r2SCAN+rVV10//PBE0-D3(BJ) run on the gas-phase reaction Hf(CH3)2Cp2 → HfCp2 + C2H6 (remark: not checked against measurements; a ground state's spin is unsure) finished: heat of reaction, ΔH, at 298 K = 215.2 kJ/mol
r2SCAN-D4//PBE0-D3(BJ) run on the gas-phase reaction Se(NiPr2)2 → SeH(NiPr2) + iPrN=CMe2 (remark: not checked against measurements) finished: ΔrH(298 K) = 18.4 kJ/mol
CCSD(T)//PBE0-D3(BJ) run on gas-phase reaction CrO2Cl2 + NH3 → CrO2Cl(NH2) + HCl (remark: not checked against measurements; the program warned about an electronic state) finished: ΔrH(298 K) = 14.1 kJ/mol
optB88-vdW//PBE0-D3(BJ) run on the gas-phase reaction CH3CCN(CH3)CH3 → CH3CCNCH3 + CH3 finished: heat of reaction, ΔH, at 298 K = 246.2 kJ/mol
ωB97M(2)//PBE0-D3(BJ) run on gas-phase reaction Al(CH3CH(CH2)CH3)F2 → AlF2 + CH3CH(CH2)CH3 (remark: not checked against measurements) finished: heat of reaction, ΔH, at 298 K = 339.5 kJ/mol
r2SCAN-D4//ωB97X-D3(BJ) run on gas-phase abstraction Pt(MeCp)(CH3)3 + Cl → Pt(cyclo[C(CH2)CHCHCHCH])(CH3)3 + HCl (remark: the same calculation in ωB97M-V missed its lab check on transition metals' reaction enthalpies) finished: reaction enthalpy ΔHr (298 K) = -67.3 kJ/mol
CCSD(T)//ωB97X-D3(BJ) run on gas-phase reaction between NbF5 and CH3 yielding NbF4 and CH3F by abstraction (remark: the same calculation in ωB97M-V missed its lab check on transition metals' reaction enthalpies) finished: reaction enthalpy ΔHr (298 K) = 59.2 kJ/mol
CCSD(T)//PBE0-D3(BJ) run on gas-phase reaction Ti(NMe2)3(OEt) → Ti(NMe2)3(OH) + C2H4 (remark: not checked against measurements) finished: ΔrH(298 K) = 63.8 kJ/mol
rev-vdW-DF2//PBE0-D3(BJ) run on gas-phase reaction CH2CCHC(CH2)OH → CH2C(OH)CHCCH + H (remark: not checked against measurements) finished: heat of reaction, ΔH, at 298 K = 348.1 kJ/mol
ωB97M-V//ωB97X-D3(BJ) run on gas-phase ligand exchange Pt(CH3)2(cod) + AlCl3 → Pt(CH3)(cod)Cl + Al(CH3)Cl2, cod: 1,5-cyclooctadiene (remark: not checked against measurements) finished: reaction enthalpy ΔHr (298 K) = 15.5 kJ/mol, Gibbs free energy change for the reaction at 100 °C and 1 bar = 7.2 kJ/mol, Gibbs free energy change for the reaction at 200 °C and 1 bar = 5.5 kJ/mol, Gibbs free energy change for the reaction at 300 °C and 1 bar = 3.8 kJ/mol, Gibbs free energy change for the reaction at 400 °C and 1 bar = 2.2 kJ/mol
PBE0-D3(BJ) run on gas-phase reaction CH2CHCHCCCH2 → CH2CHCCCCH2 + H finished: heat of reaction, ΔH, at 298 K = 353.2 kJ/mol, reaction entropy at 298 K and 1 bar = 125 J/(mol K)
r2SCAN-D4//ωB97X-D3(BJ) run on gas-phase oxidative addition Ir(C2H4)Cp + SiH2Cl2 → IrH(SiHCl2)(C2H4)Cp (remark: the same calculation in ωB97M-V missed its lab check on transition metals' reaction enthalpies) finished: reaction enthalpy ΔHr (298 K) = -273.1 kJ/mol
r2SCAN-D4//PBE0-D3(BJ) run on the gas-phase reaction CH3CH(CH3)NCHCH3 → CH3CHCH2 + CH3CHNH (remark: not checked against measurements) finished: heat of reaction, ΔH, at 298 K = 94.7 kJ/mol
CCSD(T)//PBE0-D3(BJ) run on the gas-phase reaction Al(acac)I2 → AlI2 + acac, acac: acetylacetonate (remark: not checked against measurements) finished: heat of reaction, ΔH, at 298 K = 564.1 kJ/mol
PBE0-D3(BJ) run on gas-phase reaction CH2CHCHCHCCH → CHCCHCHCCH + H2 (remark: not checked against measurements) finished: heat of reaction, ΔH, at 298 K = 204.7 kJ/mol, reaction entropy at 298 K and 1 bar = 120 J/(mol K)
ωB97M-V//ωB97X-D3(BJ) run on the gas-phase reaction Zr(N(CH3)2)4 + SiH(NH2)3 → ZrH(N(CH3)2)3 + Si(NH2)3(N(CH3)2), second reactant: a molecular model of a hydride on nitride; surface modeled: silicon nitride (remark: not checked against measurements) finished: reaction enthalpy ΔHr (298 K) = 18.6 kJ/mol, Gibbs free energy change for the reaction at 100 °C and 1 bar = 24.4 kJ/mol, Gibbs free energy change for the reaction at 200 °C and 1 bar = 24.8 kJ/mol, Gibbs free energy change for the reaction at 300 °C and 1 bar = 25.0 kJ/mol, Gibbs free energy change for the reaction at 400 °C and 1 bar = 25.1 kJ/mol
ωB97M-V//ωB97X-D3(BJ) run on reaction of ZrCl4 with H2O2 to form Zr(OOH)Cl3 and HCl in the gas phase (remark: this method missed its lab check on transition metals' reaction enthalpies) finished: reaction enthalpy ΔHr (298 K) = -2.8 kJ/mol, Gibbs free energy change for the reaction at 100 °C and 1 bar = -2.1 kJ/mol, Gibbs free energy change for the reaction at 200 °C and 1 bar = -1.9 kJ/mol, Gibbs free energy change for the reaction at 300 °C and 1 bar = -2.0 kJ/mol, Gibbs free energy change for the reaction at 400 °C and 1 bar = -2.1 kJ/mol
r2SCAN+rVV10//PBE0-D3(BJ) run on the gas-phase reaction Ru(cymene)(chd) → Ru(cymene) + chd, chd: 1,3-cyclohexadiene, cymene: p-cymene (remark: not checked against measurements) finished: heat of reaction, ΔH, at 298 K = 375.7 kJ/mol
CCSD(T)//ωB97X-D3(BJ) run on gas-phase reaction between RhCl(PF3)2 and SiH2 yielding the insertion product Rh(SiH2Cl)(PF3)2 (remark: the same calculation in ωB97M-V missed its lab check on transition metals' reaction enthalpies) finished: reaction enthalpy ΔHr (298 K) = -274.7 kJ/mol
r2SCAN+rVV10//PBE0-D3(BJ) run on gas-phase reaction Nb((CH3)3CN)(N(CH3)2)3 → Nb((CH3)3CN)(CH3NCH2)(N(CH3)2) + HN(CH3)2 (remark: not checked against measurements) finished: heat of reaction, ΔH, at 298 K = 231.9 kJ/mol
ωB97M(2)//PBE0-D3(BJ) run on gas-phase reaction Zn(C2H5)Cl → ZnHCl + C2H4 (remark: not checked against measurements) finished: heat of reaction, ΔH, at 298 K = 109.6 kJ/mol
ωB97M(2)//PBE0-D3(BJ) run on the gas-phase reaction Ir(iPr-amd)3 + H2O → Ir(OH)(iPr-amd)2 + HiPr-amd, iPr-amd: N,N'-diisopropylacetamidinato (remark: not checked against measurements) finished: ΔrH(298 K) = 129.4 kJ/mol
CCSD(T)//PBE0-D3(BJ) run on gas-phase reaction In(OMe) → InH + HCHO (remark: not checked against measurements) finished: ΔrH(298 K) = 181.4 kJ/mol
optB88-vdW//PBE0-D3(BJ) run on gas-phase reaction cyclo[C(CH2CH3)(SiCl3)CHCHCHCH] → cyclo[C(CHCH3)CHCHCHCH] + SiHCl3 (remark: not checked against measurements) finished: heat of reaction, ΔH, at 298 K = 101.4 kJ/mol
ωB97M(2)//PBE0-D3(BJ) run on the gas-phase reaction Mo(Me-amd)3 + NH3 → Mo(NH2)(Me-amd)2 + HMe-amd, Me-amd: N,N'-dimethylacetamidinato (remark: not checked against measurements; a ground state's spin is unsure) finished: ΔrH(298 K) = 107.1 kJ/mol
PBE0-D3(BJ) run on gas-phase reaction BBr3 + H2S → BBr2(SH) + HBr (remark: not checked against measurements) finished: ΔrH(298 K) = -8.8 kJ/mol, reaction entropy at 298 K and 1 bar = 2 J/(mol K)
r2SCAN-D4//ωB97X-D3(BJ) run on gas-phase reaction WF6 + SiH(NH2)3 → WHF5 + SiF(NH2)3, second reactant: a molecular model of a hydride on nitride; surface modeled: silicon nitride (remark: not checked against measurements) finished: reaction enthalpy ΔHr (298 K) = 16.2 kJ/mol
CCSD(T)//PBE0-D3(BJ) run on the gas-phase reaction Ir(acac)(cod) → Ir(cod) + acac, acac: acetylacetonate, cod: 1,5-cyclooctadiene (remark: not checked against measurements) finished: heat of reaction, ΔH, at 298 K = 496.0 kJ/mol
r2SCAN-D4//PBE0-D3(BJ) run on gas-phase reaction Sn(NMe2)2 → SnH(NMe2) + MeN=CH2 (remark: not checked against measurements) finished: ΔrH(298 K) = 132.6 kJ/mol
r2SCAN+rVV10//PBE0-D3(BJ) run on gas-phase reaction CFCOH → CFCO + H finished: heat of reaction, ΔH, at 298 K = 229.4 kJ/mol
PW6B95-D3(BJ)//ωB97X-D3(BJ) run on gas-phase reaction MoO2Br2 + Si(OH)(NH2)3 → MoO2(OSi(NH2)3)Br + HBr, second reactant: a molecular model of a silanol on nitride; surface modeled: silicon nitride (remark: not checked against measurements; the new group bends back onto the metal, which a surface may not allow) finished: reaction enthalpy ΔHr (298 K) = -8.4 kJ/mol
PBE0-D3(BJ) run on the gas-phase reaction SiCl3OCH3 → SiHCl3 + HCHO finished: heat of reaction, ΔH, at 298 K = 203.0 kJ/mol, reaction entropy at 298 K and 1 bar = 149 J/(mol K)